Computed values

Compound & Space group & Functional & Remark & Result \\
\hline
Rb2CeTbSe4 & P2/m & r2SCAN+rVV10 & 4f levels left out & calculated direct band gap 0.86 eV \\
Ba2SrSn2O7 & I4/mmm & hybrid DFT (HSE06) & - & calculated direct band gap 4.23 eV; bandgap calculated with spin–orbit coupling (SOC) 3.82 eV; calculated lowest direct energy gap with spin–orbit effects 4.16 eV \\
W2MoSe2S4 & P3m1 & r2SCAN+rVV10 & - & calculated direct band gap 0.75 eV; bandgap calculated with spin–orbit coupling (SOC) 0.52 eV \\
Rb4NaH5 & R-3m & hybrid DFT (HSE06) & - & calculated direct band gap 3.94 eV; bandgap calculated with spin–orbit coupling (SOC) 3.88 eV \\